Simulation summary

We ran r2SCAN with spin–orbit coupling on L12 WCo3 and found that its spin-only saturation magnetization μ₀M_s is 0.26 T. We ran r2SCAN with spin–orbit coupling on Fe2Co3Ge [P-3m1, #164] and found that its spin-only saturation magnetization μ₀M_s is 1.83 T. We ran r2SCAN with spin–orbit coupling on AgCr2O6 [P-1, #2] and found that its spin-only saturation magnetization μ₀M_s is 0.09 T. We ran r2SCAN with spin–orbit coupling on Fe5Si3 [Im-3m, #229] and found that its spin-only saturation magnetization μ₀M_s is 0.56 T. In experiments on Fe5Si3 (P63/mcm), the saturation magnetisation is 0.75 T. When VAl12 [Im-3, #204] is calculated with r2SCAN with spin–orbit coupling, the spin-only saturation magnetization μ₀M_s is 0.09 T. We ran r2SCAN with spin–orbit coupling on Sc2Co [I4/mmm, #139] and found that its spin-only saturation magnetization μ₀M_s is 0.20 T. We ran r2SCAN with spin–orbit coupling on Sc3Co2Ni [P4/mmm, #123] and found that its spin-only saturation magnetization μ₀M_s is 0.11 T. When L21 Ru2FeSn is calculated with r2SCAN with spin–orbit coupling, the spin-only saturation magnetization μ₀M_s is 0.85 T. Measurements on Ru2FeSn (Fm-3m) find a saturation moment per atom of 0.825 μB (Heusler, 77 K, in a field of 7 kOe).